[HSE06] (100)-oriented intermetallic CrPtNi₃ surface in C2/m, 6.3 Å film: computed band gap = 0.00 eV
[HSE06] MgCu2SnSe4 in P-42m, S substituting for Se, 1 in 16 (remark: doubtful: the average over energy may be far from the value at the Fermi level itself, and can even change the other way): density of states within about 0.4 eV of the Fermi level = 0.032 states/eV per atom
[r²SCAN] (11-20)-oriented Pb₂CGe surface in R3m, 4.0 Å film: electron affinity = 3.97 eV
[LDA] BiInO3 in R3c, (11-20) surface, 8.8 Å film (remark: doubtful: it includes the strain energy of another functional's geometry): surface energy = 1.17 J/m2
[TASK] MnBiS2Br in C2/m, neutral Mn vacancy (next to 4 Br and 2 S), 30-atom cell (remark: not the ground state): net spin moment of the cell = 23 μB, largest spin moment on one atom = 4.503 μB
[HSE12s] copper titanate in P-1, Ti_{Cu}⁰ center, 30-atom cell: computed gap between filled and empty levels = 1.373 eV, net spin moment of the cell = 1 μB, largest spin moment on one atom = 0.829 μB
[r²SCAN+D3(BJ)] tantalum vanadium telluride (TaV₃Te₈) in R-3m: net magnetic moment = 0.38 μB/atom
[PET-OMat-S+D3(BJ) (machine-learned potential)] (100)-oriented silver thioarsenate surface in I-42m, 5.6 Å film: surface energy = 0.52 J/m2